Computed values

Q: What does r2SCAN+rVV10 give for monoclinic ZrO<sub>2</sub>, space group P21/c, with Ge substituted on 9.38% of the cation sublattice (zero stress, one Zr<sub>29</sub>Ge<sub>3</sub>O<sub>64</sub> special quasirandom structure (SQS))?
A: The ECN of Ge is 5.1, the average bond length of Ge is 1.889 Å, the ECN of Zr is 6.4, the average bond length of Zr is 2.127 Å, the ECN of O is 3.1 and the average bond length of O is 2.098 Å.

Task: estimate the r2SCAN+rVV10 result for the reaction H2(g) → H* + H* (dissociative adsorption; H goes to the N rest atom and H to the Ga adatom) at an adatom and the nearest rest atom (bare Ga and bare N) on clean GaN(000-1)-2×2 with Ga adatoms (1.05 nm² cell).
Answer: Bader partial charge of the reacting nitrogen atom at the transition state -1.52 e and Bader partial charge of the reacting gallium atom at the transition state 1.41 e

Task: estimate the r2SCAN with HSE06 band edges + a hydrogenic model with r2SCAN's band mass result for a lithium interstitial (Li<sub>i</sub>) in 4H-CSi in P6<sub>3</sub>mc, no. 186 (at the chemical-potential limit giving the lowest formation energy, Δμ(Li) = -0.17 eV (elemental reference)) (remark: a lower state may be missing; not checked against measurements).
Answer: defect formation energy ΔH<sub>D</sub>,q (q = 0, E<sub>F</sub> = E<sub>V</sub>) 2.90 eV

Q: What does DFT-HSE06 give for a copper–vacancy defect pair (Cu<sub>Zn</sub>–V<sub>Zn</sub>) in zinc oxide ZnO (charge +1, spin 2, about C1 symmetry, nucleus: O with 1 Cu at 1.94 Å and 3 Zn at 1.94 to 2.01 Å, 1.94 Å from the atom with the most spin) (remark: the ground state is unsure; sensitive to the k-mesh)?
A: The p-projected spin magnetization within the atom's PAW sphere is 0.067 electrons.

Q: What does LC-ωPBE-D3(BJ)/SMD//B3LYP-D4 give for the aqueous cleavage of the Si-O bond of Si(OH)F2-OSiH3 (a cluster model of SiO2) by two HF (3 further explicit waters, etchant at 1 mol/L, its parts already together, associative path) (remark: this method missed its lab check)?
A: The ΔG(INT4) vs. separated reactants (adduct, 25 °C) is 8.2 kJ/mol, the Gibbs free energy of the fifth intermediate (adduct) relative to the separated reactants at 25 °C is -10.0 kJ/mol, the Gibbs energy of the sixth transition state relative to the separated reactants (Si-O breaks and H transfer, 25 °C) is 26.0 kJ/mol and the relative free energy of the product complex (PC) at 25 °C, with the sum of the isolated reactants set to zero is -6.0 kJ/mol.

Task: estimate the r2SCAN on r2SCAN+rVV10 geometries result for intact adsorbed ClF3 on amorphous Al2O3 with 7.2 OH per nm² (coverage 0.90 per nm²) (remark: one small patch, and a learned potential made the glass; the surface is metastable, as it has a lower form; at best metastable, as a reacted form is lower).
Answer: vacuum level with the adsorbate relative to that of the adsorbate-free surface -0.17 eV

Q: What does r2SCAN+rVV10 give for yttrium-doped wurtzite AlN (33.3% of cation sites) ((0001) film, +1% biaxial strain, one Al<sub>32</sub>Y<sub>16</sub>N<sub>48</sub> SQS) (remark: this method missed its lab check)?
A: The ε<sub>∞</sub>,⊥ is 5.19 and the electronic dielectric constant along [0001] is 5.26.

Task: estimate the LAK on r2SCAN geometries result for an O atom (bonded to 1 In and 3 Zn; 2.45 Å from the defect) at interstitial H (charge -1; as H on metal; nearest metals Zn at 1.7 Å, Zn at 1.7 Å, Zn at 2.5 Å, Zn at 2.7 Å and Zn at 2.8 Å) in amorphous In-Zn oxide (In:Zn = 1:3) (remark: such values missed their lab check; a learned potential made the glass; usually not the lowest form at this charge; the sign means little, as η is near 1).
Answer: nuclear quadrupole coupling constant C_Q of ¹⁷O 2.67 MHz

Q: What does DFT-HSE06 give for a vacancy–oxygen defect pair (V<sub>Si</sub>–O<sub>i</sub>) in Si (charge -1, spin 1/2, about C2v symmetry, nucleus: Si with 4 Si at 2.36 to 2.38 Å, 2.38 Å from the atom with the most spin, mean of 2 alike)?
A: The Voronoi atomic spin population ρ is 0.047 electrons, the s contribution to the site's PAW-sphere spin magnetisation is 0.003 electrons, the p-projected spin magnetization within the atom's PAW sphere is 0.011 electrons and the d-orbital spin population in the atom's PAW sphere is 0.003 electrons.

Task: estimate the scalar-relativistic PBE0 result for the isolated neutral V–Cr diatomic system (lowest state identified, spin-unrestricted SCF) (remark: unlike r2SCAN's).
Answer: 2M_S at R = 0.35 Å 1

Task: estimate the r2SCAN (VASP) result for bismuth on an arsenic site at an antiphase domain boundary lying on (110) in cubic gallium arsenide GaAs in F-43m, no. 216 (after a lateral shift from the ideal structure, charge state 0) (remark: not checked against measurements; the reference site may not be converged).
Answer: segregation energy at the site closest to the fault plane (negative = bound) -0.289 eV

Q: What does DFT-PBEsol give for perovskite-phase CaZrO<sub>3</sub> (coherently strained (111) film, biaxial ε<sub>∥</sub> = 0%, P21/c symmetry, referred to pseudocubic axes with c ≥ b ≥ a) (remark: the same calculation in PBEsol on the r2SCAN+rVV10 structure missed its lab check)?
A: The high-frequency dielectric constant along a is 4.62, the relative permittivity at optical frequencies for E ∥ b is 4.71 and the clamped-ion dielectric constant in the c direction is 4.71.

Task: estimate the rev-vdW-DF2 result for a 3-layer stack of H-MoTe2 in AbA BcB AbA stacking (sites lettered from the bottom, anions in capitals, doped by two symmetric gates, carriers at 300 K, atoms held fixed) (remark: not checked against measurements).
Answer: fraction of the 2DHG in layer 1 from the bottom at sheet density p<sub>s</sub> = 0.3×10¹³ cm⁻² 0.19, fraction of the 2DHG in layer 2 from the bottom at sheet density p<sub>s</sub> = 0.3×10¹³ cm⁻² 0.61, fraction of the 2DHG in layer 3 from the bottom at sheet density p<sub>s</sub> = 0.3×10¹³ cm⁻² 0.19, share of the conduction electrons in layer 1 from the bottom at n<sub>2D</sub> = 0.3×10¹³ cm⁻² 0.30, share of the conduction electrons in layer 2 from the bottom at n<sub>2D</sub> = 0.3×10¹³ cm⁻² 0.40 and share of the conduction electrons in layer 3 from the bottom at n<sub>2D</sub> = 0.3×10¹³ cm⁻² 0.30

Task: estimate the RPBE on PBEsol geometries result for Sb_Mo at the 1/2⟨111⟩ edge dislocation in cubic Mo in Im-3m, no. 229 (slip vector 1/2⟨111⟩ on (110), line sense along ⟨112⟩, one defect per 7.7 Å of dislocation length) (remark: the same calculation in r2SCAN missed its lab check in other metals).
Answer: E<sub>b</sub> to the dislocation, positive if attractive 1.21 eV

Task: estimate the rev-vdW-DF2 result for CH<sub>3</sub>C(ads) → CH<sub>2</sub>C(ads) + H(ads) on Si-terminated PtSi(011) (axes b < a < c).
Answer: d<sub>TS</sub>(C-H), breaking bond 1.39 Å, absolute value of the transition-state imaginary frequency, frozen slab 934 cm⁻¹, net Bader charge on the adsorbate in the activated complex -0.94 e and ΔZPE‡ (forward) -0.15 eV

Task: estimate the HSE06 (relaxed in HSE06) result for the fluorine-on-oxygen substitutional defect in amorphous indium-gallium-zinc oxide (In:Ga:Zn molar ratio of 2:1:2) (O site with Ga–O = 1.90 Å and In–O = 2.04, 2.11 Å before defect formation) (remark: a learned potential made the glass; not checked against measurements; one site in one model).
Answer: reaction energy E<sub>r</sub> for occupying the vacant O site from ½F<sub>2</sub> (charge state going from 0 to +1, electron chemical potential at the CBM, negative if downhill) -3.98 eV and reaction energy E<sub>r</sub> for occupying the vacant O site from ½F<sub>2</sub> (charge state going from +2 to +1, electron chemical potential at the CBM, negative if downhill) -3.71 eV

Q: What does ωB97M-V/C-PCM//B3LYP-D4 give for the transformation of H<sub>3</sub>PO<sub>4</sub> plus Si(OSiH<sub>3</sub>)<sub>3</sub>(NHSiH<sub>3</sub>) into SiH<sub>3</sub>(NH<sub>2</sub>) plus Si(OSiH<sub>3</sub>)<sub>3</sub>(OP(O)(OH)<sub>2</sub>) under aqueous conditions (solutes in molecular (undissociated) form, 1 M in pure water, implicit solvation only) (remark: checked against only a few measurements)?
A: The ΔG<sub>rxn</sub> at 25 °C is -27.9 kJ/mol.

Q: What does DFT (LDA) give for polar orthorhombic (Pca21) HfO2 with In on 3.12% of the cation sites and Nb on 3.12% of the cation sites (stress-free, one quasi-random Hf30InNbO64 cell) (remark: not checked against measurements)?
A: The average high-frequency dielectric constant ε<sub>∞</sub> is 5.22.

Q: What does DD-r2SCAN give for an arsenic-for-oxygen substitution (As<sub>O</sub>) in baddeleyite-type HfO<sub>2</sub> (at the O site with 4 Hf neighbors (average distance 2.20 Å), spin moment 1 μB in the +4 charge state and 0 μB in the +3 charge state) (remark: it has rearranged away from the named sites; one charge is never the lowest (negative U); an unsure charge correction; the host also self-traps holes; such barriers missed their lab check, and real ones can be far lower)?
A: The classical hole-capture energy barrier from the crossing of the configuration-coordinate curves, initial charge +3 is 0.30 eV and the hole capture barrier from Marcus theory (initial charge state +3) is 0.26 eV.

Task: estimate the r2SCAN on HSE06 geometries result for an iron-for-zirconium substitution (Fe<sub>Zr</sub>) in m-O<sub>2</sub>Zr (charge +1, spin 5/2, about C1 symmetry, nucleus: Zr with 7 O at 2.04 to 2.29 Å, 3.15 Å from the atom with the most spin) (remark: not checked against measurements).
Answer: quadrupole interaction constant eQV_zz/h for zirconium-91 -22.4 MHz

Task: estimate the transition-state theory on optB88-vdW//r2SCAN+rVV10 result for the reaction MoOF4 → MoF4* + O* on clean Ru(0001) surface (at a gas pressure of 10 Pa, in a 1.01 nm² simulation cell) (remark: r2SCAN+rVV10 missed its lab check on sticking probabilities; a lower path may exist; a structure isn't fully relaxed; an unconfirmed saddle; its electronic state is in doubt; the adsorbed molecule has a nearly broken bond; the product can fall back, so it assumes a further step that takes 1 s; with estimated vibrations).
Answer: log10(r<sub>net</sub> / s⁻¹) per site at 150 °C, competing reactions neglected -2.0, log10(r<sub>net</sub> / s⁻¹) per site at 250 °C, competing reactions neglected -1.5, log10(r<sub>net</sub> / s⁻¹) per site at 350 °C, competing reactions neglected -1.2 and log10(r<sub>net</sub> / s⁻¹) per site at 450 °C, competing reactions neglected -1.8

Task: estimate the r2SCAN+rVV10 result for rutile-structured TiO<sub>2</sub> with Ti-site Zr substitution (1 in 8 f.u.) ((110) film, 0% epitaxial strain, C2/m structure) (remark: not checked against measurements; for one orientation of the dopants).
Answer: total-energy difference (strained minus stress-free cell) 0.0 meV per formula unit and average in-plane normal stress (positive in tension) 0.0 GPa

Q: What does r2SCAN+rVV10 give for Au/Au(111), single adatom at an A-type step (remark: this method missed its lab check on barriers)?
A: The terrace migration energy for hopping, upper terrace is 0.134 eV, the energy barrier for hops parallel to the step, at its lower edge is 0.489 eV, the hopping barrier for interlayer transport down the step, measured from the upper-edge site is 0.287 eV, the Schwoebel barrier for hopping over the step edge (descent saddle less terrace saddle) is 0.004 eV, the exchange barrier for interlayer transport down the step, measured from the upper-edge site is 0.208 eV and the step-edge (Ehrlich–Schwoebel) barrier for interlayer exchange, descent saddle minus terrace saddle is -0.075 eV.

Q: What does optB86b-vdW on r2SCAN geometries give for vacancy-assisted indium migration in cubic Ni-Al compound NiAl in Pm-3m, no. 221 (substitutional on the Al site, paired with V_Al) (remark: not checked against measurements)?
A: The E<sub>b</sub>(solute–vacancy), with E<sub>b</sub> > 0 for attraction is 0.38 eV.

Q: What does ωB97M-V without VV10//ωB97X-D3(BJ) give for gaseous Se(CF3)2 (name: bis(trifluoromethyl)selenium) (remark: not checked against measurements)?
A: The rotationally averaged electronic polarisability in the static limit is 8.74 Å3.

Q: What does transition-state theory on r2SCAN+rVV10 give for the reaction MoOF4 → MoOF3* + F* on native copper oxide modeled as Cu<sub>2</sub>O(100) with 5.6 bridging OH nm⁻² (at a gas pressure of 10 Pa, in a 1.43 nm² simulation cell) (remark: this method missed its lab check on sticking probabilities; a lower path may exist; an electron probably moves on adsorption; the product can fall back, so it assumes a further step that takes 1 s; with estimated vibrations)?
A: The log10(r<sub>net</sub> / s⁻¹) per site at 150 °C, competing reactions neglected is -8.0, the log10(r<sub>net</sub> / s⁻¹) per site at 250 °C, competing reactions neglected is -6.5, the log10(r<sub>net</sub> / s⁻¹) per site at 350 °C, competing reactions neglected is -5.6 and the log10(r<sub>net</sub> / s⁻¹) per site at 450 °C, competing reactions neglected is -6.0.

Q: What does r2SCAN+rVV10//rev-vdW-DF2 give for splitting of chemisorbed SiF<sub>2</sub>I<sub>2</sub> into adsorbed SiF<sub>2</sub>I and an iodine adatom on Si-terminated NiSi<sub>2</sub>(111) (remark: the same calculation in rev-vdW-DF2 missed its lab check)?
A: The E<sub>TS</sub> − E<sub>IS</sub>, with the adsorbed reactant as initial state is 0.33 eV and the E<sub>TS</sub> relative to the gas-phase reactant is -0.18 eV.

Task: estimate the LAK on r2SCAN geometries result for an O atom (bonded to 1 In and 2 Ga; to 1 In, 2 Ga and 1 Zn without the defect; 3.29 Å from the defect) at an O vacancy holding one H (charge +1; as H on metal; the missing O was bonded to 1 In, 1 Ga and 1 Zn; nearest metals In at 2.1 Å, Zn at 2.4 Å, Ga at 3.3 Å, In at 3.5 Å and Zn at 3.7 Å) in amorphous InGaZnO<sub>4</sub> with a low mass density of 5.24 g cm⁻³ (remark: such values missed their lab check; a learned potential made the glass; includes a lasting rearrangement of the glass).
Answer: nuclear quadrupole coupling constant C_Q of ¹⁷O 3.78 MHz

Task: estimate the DD-PBE0 + transition-state theory with r2SCAN prefactors result for an O vacancy in amorphous In-Zn oxide (In:Zn = 1:1) (162-atom sample no. 6) (remark: a learned potential made the glass; not checked against measurements).
Answer: trap-limited defect diffusivity at 100 °C as log10(D in cm²/s), E<sub>F</sub> at the CBM, trapping in charge state 0 -19.8, trap-limited defect diffusivity at 200 °C as log10(D in cm²/s), E<sub>F</sub> at the CBM, trapping in charge state 0 -15.9, trap-limited defect diffusivity at 300 °C as log10(D in cm²/s), E<sub>F</sub> at the CBM, trapping in charge state 0 -13.4 and trap-limited defect diffusivity at 400 °C as log10(D in cm²/s), E<sub>F</sub> at the CBM, trapping in charge state 0 -11.7

Task: estimate the PBEsol + Boltzmann transport with a constant mean free path result for tetragonal lanthanum copper phosphide LaCu<sub>4</sub>P<sub>3</sub> in P4/nmm, no. 129 (after r2SCAN structural relaxation) (remark: the same calculation in r2SCAN missed its lab check).
Answer: apparent carrier concentration from the magnitude of the mean Hall coefficient at 295 K 0.611 ×10²² cm⁻³ and Hall mobility per nm of mean free path at 295 K 3.34 cm²/(V s)

Q: What does HSE06 (relaxed in HSE06) give for N on O's site in amorphous In-Ga-Zn oxide (In:Ga:Zn = 2:1:1) (remark: a learned potential made the glass; not checked against measurements, and a related check on crystals missed)?
A: The standard deviation across sites of the reaction energy ΔE for V_O (q = 0) + ½N<sub>2</sub> → filled vacancy (q = -1) at E<sub>F</sub> = E<sub>CBM</sub> is 0.55 eV and the standard deviation across sites of the reaction energy ΔE for V_O (q = +2) + ½N<sub>2</sub> → filled vacancy (q = -1) at E<sub>F</sub> = E<sub>CBM</sub> is 0.64 eV.

Q: What does rev-vdW-DF2 give for the reaction SiF2CH3* → SiFCH3* + F* on Si-terminated tetragonal WSi2(112) (remark: not checked against measurements)?
A: The ΔE of reaction with adsorbates at infinite separation is -0.19 eV.